{"compound": "Ba2Au3Sn4Bi", "space_group": "P-4m2", "method": "SG4", "average DOS within approximately ±0.4 eV of the Fermi level [states/eV per atom]": 0.386}
{"compound": "Si2GeSn", "space_group": "R-3m", "system": "cobalt dopant on a silicon site (next to 3 Ge and 1 Sn), 1 in 16", "method": "r2SCAN+rVV10", "average DOS within approximately ±0.4 eV of the Fermi level [states/eV per atom]": 0.151}
{"compound": "MnRh3Ga2", "space_group": "P-3m1", "method": "optB88-vdW", "average DOS within approximately ±0.4 eV of the Fermi level [states/eV per atom]": 0.387, "spin polarization near EF [%]": 36.42, "maximum local spin moment [μ_B]": 3.548}
{"compound": "Pt2Pd9Ag", "space_group": "P4/mmm", "system": "neutral platinum-site vacancy, 24-atom cell", "method": "r2SCAN", "average DOS within approximately ±0.4 eV of the Fermi level [states/eV per atom]": 1.426}
{"compound": "Mg9InSn2", "space_group": "P4/mmm", "system": "neutral interstitial hydrogen, 24-atom cell", "method": "r2SCAN", "remark": "doubtful", "average DOS within approximately ±0.4 eV of the Fermi level [states/eV per atom]": 0.317}
{"compound": "Mg4YPt2", "space_group": "P42/mnm", "system": "silver dopant on a magnesium site, 1 in 32", "method": "HISS", "average DOS within approximately ±0.4 eV of the Fermi level [states/eV per atom]": 0.394}
{"compound": "Ba2IrCu", "space_group": "R3m", "method": "r2SCAN", "average DOS within approximately ±0.4 eV of the Fermi level [states/eV per atom]": 0.648}
{"compound": "CuPS", "space_group": "Pnma", "method": "PBEsol+D3", "average DOS within approximately ±0.4 eV of the Fermi level [states/eV per atom]": 0.109}
{"compound": "HfRh6SiP3", "space_group": "P-6", "system": "neutral rhodium-site vacancy (11-fold site), 33-atom cell", "method": "r2SCAN", "average DOS within approximately ±0.4 eV of the Fermi level [states/eV per atom]": 0.437}
{"compound": "Mn2Pd3AgAu5", "space_group": "Cm", "method": "r2SCAN", "average DOS within approximately ±0.4 eV of the Fermi level [states/eV per atom]": 0.338, "spin polarization near EF [%]": -17.71, "maximum local spin moment [μ_B]": 4.367, "excess enthalpy over a mechanical mixture of C2/m Mn2Pd3Au6 and C2/m Mn2Pd3Ag6 [meV/atom]": -15.28}
{"compound": "rutile vanadium(IV) oxide", "space_group": "P42/mnm", "system": "ruthenium dopant on a vanadium site, 25% Ru", "method": "MS-B86bl", "remark": "doubtful", "average DOS within approximately ±0.4 eV of the Fermi level [states/eV per atom]": 0.452, "spin polarization near EF [%]": 79.70, "total spin magnetic moment of the cell [μ_B]": 1.008, "maximum local spin moment [μ_B]": 1.008}
{"compound": "4Hc-tantalum(IV) selenide", "space_group": "P63mc", "system": "cadmium dopant on a tantalum site (site 1 of 2), 1 in 12", "method": "r2SCAN+D3(BJ)", "average DOS within approximately ±0.4 eV of the Fermi level [states/eV per atom]": 0.580}
{"compound": "BaAu3Ga2", "space_group": "P6/mmm", "system": "neutral gold-site vacancy, 36-atom cell", "method": "r2SCAN", "average DOS within approximately ±0.4 eV of the Fermi level [states/eV per atom]": 0.435}
{"compound": "SrYZn2Ga2", "space_group": "C2/m", "method": "LDA", "average DOS within approximately ±0.4 eV of the Fermi level [states/eV per atom]": 0.401}
{"compound": "Pd3AuBi2Sb6", "space_group": "R-3", "method": "PBEsol", "average DOS within approximately ±0.4 eV of the Fermi level [states/eV per atom]": 0.410}
{"compound": "Hf4GaC3", "space_group": "P63/mmc", "method": "SOGGA", "average DOS within approximately ±0.4 eV of the Fermi level [states/eV per atom]": 0.201}
{"compound": "Fe4PtPd", "space_group": "F-43m", "system": "manganese dopant on an iron site, 1 in 16", "method": "HSE12", "average DOS within approximately ±0.4 eV of the Fermi level [states/eV per atom]": 0.279, "spin polarization near EF [%]": -29.35, "total spin magnetic moment of the cell [μ_B]": 50.25, "maximum local spin moment [μ_B]": 3.809}
{"compound": "Ti2CoNi", "space_group": "Amm2", "method": "HSE06", "average DOS within approximately ±0.4 eV of the Fermi level [states/eV per atom]": 0.482}
{"compound": "La2Ni4AuSb3", "space_group": "P-4m2", "method": "r2SCAN", "average DOS within approximately ±0.4 eV of the Fermi level [states/eV per atom]": 0.543}
{"compound": "Pt6Ga8Ge", "space_group": "R-3", "system": "nickel dopant on a platinum site, 1 in 12", "method": "r2SCAN", "average DOS within approximately ±0.4 eV of the Fermi level [states/eV per atom]": 0.216}
{"compound": "Ti2Pt2S3Se5", "space_group": "Pm", "system": "neutral sulfur-site vacancy (site 2 of 3), 24-atom cell", "method": "LDA", "average DOS within approximately ±0.4 eV of the Fermi level [states/eV per atom]": 0.377}
{"compound": "Sr5In3", "space_group": "Fmmm", "method": "r2SCAN+SOC", "average DOS within approximately ±0.4 eV of the Fermi level [states/eV per atom]": 0.962}
{"compound": "D03 Fe3Ga", "system": "copper dopant on an iron site (next to 8 Fe), 1 in 24", "method": "PBEsol", "average DOS within approximately ±0.4 eV of the Fermi level [states/eV per atom]": 0.933, "spin polarization near EF [%]": -30.03, "total spin magnetic moment of the cell [μ_B]": 44.91, "maximum local spin moment [μ_B]": 2.430}
{"compound": "BaMg6Al2", "space_group": "P4/mmm", "system": "gold dopant on a magnesium site (14-fold site), 4.17% Au", "method": "r2SCAN+SOC", "average DOS within approximately ±0.4 eV of the Fermi level [states/eV per atom]": 0.398}